Formula; Symmetry; Theory; Density of states within about 0.4 eV of the Fermi level [states/eV per atom]
NbTaSi; Fmmm; HSE06; 0.463